Computed values

- 3C-SiC (F-43m), Si on C's site, 3C polytype, charge +1, spin 1/2, about Cs symmetry, nucleus: Si with 3 C at 1.86 to 1.88 Å and 1 Si at 2.16 Å, 2.16 Å from the atom with the most spin, mean of 2 alike: HSE06 (remark: the isotropic part lacks core polarization) smallest-magnitude principal value of the ²⁹Si hyperfine tensor 1.43 MHz, middle principal silicon-29 HFC value by magnitude 9.94 MHz, largest-magnitude principal component of A(²⁹Si) 10.6 MHz
- Si (silicon), gallium–manganese complex (Ga_{Si}–Mnᵢ), charge 0, spin 2, about Cs symmetry, nucleus: Si with 3 Si at 2.35 to 2.39 Å, 1 Ga at 2.47 Å and 1 Mn at 2.70 Å, 2.7 Å from the atom with the most spin, mean of 2 alike: HSE06 (remark: the isotropic part lacks core polarization) smallest-magnitude principal value of the ²⁹Si hyperfine tensor -4.25 MHz, middle principal silicon-29 HFC value by magnitude -4.83 MHz, largest-magnitude principal component of A(²⁹Si) -10.0 MHz